diamond cubic elemental silicon, Va_Si–Te_Si pair, charge -1, spin 1/2, about Cs symmetry, nucleus: Si with 4 Si at 2.36 Å, 4.0 Å from the atom with the most spin, mean of 2 alike / PBEsol on HSE06 geometries (remark: the isotropic part lacks core polarization) / isotropic ²⁹Si hyperfine parameter A_iso: -11.1 MHz / b(²⁹Si) (A∥ = a + 2b): -1.72 MHz